Simulation summary

Crystal & System & Theory & Remark & ΔE$_{f}$, charge state +2 [eV] & ΔE$_{f}$, charge state +1 [eV] & ΔE$_{f}$, charge state 0 [eV] & ΔE$_{f}$, charge state -1 [eV] \\
\hline
interstitial C near the nitrided SiO$_{2}$/4H-SiC(11$\bar{2}$0) interface & 5.3 Å into the amorphous SiO2 from interface 2, bonded to 1 O + 1 Si at charge +2, bonded to 1 O + 2 Si at charge -1, Fermi level at the VBM of 4H-SiC, against graphite & HSE06 & one site in one model; includes a wider rearrangement of the stack; not checked against measurements & 3.96 & 4.41 & 4.29 & 7.72 \\